DFT results

Q: What does PBE0-D3(BJ) give for the gas-phase reaction GaMe2(SiCl3) → GaMe2 + SiCl3 (remark: not checked against measurements)?
A: The BDE_298 is 292.9 kJ/mol and the ΔrS(298 K, 1 bar) is 155 J/(mol K).